DFT results

According to r2SCAN, monoclinic CsLiF2 (space group C2/c, monoclinic) has a nearest neighbours (Li–F) of 1.83 Å and a nearest neighbours (Cs–F) of 2.95 Å. According to PBEsol, LaMnGe (space group P4/nmm) has a phonon-limited resistivity at 300 K of 120 μΩ cm. At the r2SCAN level, orthorhombic SrCu2O3 (space group Cmmm, orthorhombic) shows a thermal pressure at 300 K (a) of 3.5 MPa/K, a thermal pressure at 300 K (b) of 2.9 MPa/K and a thermal pressure at 300 K (c) of 2.9 MPa/K. According to r2SCAN and r2SCAN+rVV10, stannite Cu2ZnSiTe4 (space group I-42m) has a static dielectric constant of 13.